Gd2NiRhB2N2 (space group P-4m2); r2SCAN meta-GGA; E_form: -1.22 eV atom⁻¹